HSE run on interstitial H near the interface of SiO2 on Si(001) (model 3), 8.3 Å into the Si from interface 1, bonded to 2 Si at charge +1, bonded to 1 Si at charge -1 (remark: one site in one model; this method missed its lab check) finished: ε(+1/-1) − E_VBM, Si = 0.76 eV, energy from the +1/-1 defect level up to the conduction band minimum of silicon = 0.37 eV, +1/-1 CTL referenced to the VBM of amorphous SiO2 = 4.17 eV, trap depth below the conduction band of amorphous SiO2, +1/-1 transition = 3.31 eV